First-principles data

Ni3Cu3In2 (space group Pmmm) by r2SCAN meta-GGA -> 5p-projected electron count per In site in the occupied bands 2.5, barycentre of the filled part of the In 5p band referenced to the Fermi energy -4.16 eV